Computed values

α-cristobalite SiO₂(101) surface with 4.9 single silanol groups per nm², band of the bend of OH bonded to Ru and Si (one mode per cell) at the reacting site after the step O-Ru(C5H5)* + HCOOH → O-Ru(O2CH)* + CpH (earlier: RuCp2 binds at O-H and loses Cp as CpH), 1.6 nm² cell by DFT (PBEsol) (remark: such values missed their lab check in r2SCAN+rVV10; the product may have lower forms) → harmonic vibrational frequency 993 cm⁻¹